{"compound": "anatase titanium dioxide", "space_group": "I41/amd, No. 141", "system": "Ni replacing Ti, charge -2, spin 1, about D2d symmetry, nucleus: Ti with 6 O at 1.86 to 2.03 Å, 2.99 Å from the atom with the most spin, mean of 4 alike", "method": "HSE06", "remark": "hardly checked against measurements for such a metal", "isotropic hyperfine parameter a for ⁴⁷Ti [MHz]": 0.32, "⁴⁷Ti anisotropic hyperfine coupling b (A∥ = a + 2b) [MHz]": -0.17}